When tetragonal Ba2Pb2As2O in I4/mmm is calculated with MACE-MPA-0 (machine-learned potential), the volume per atom is 29.7 A^3/atom.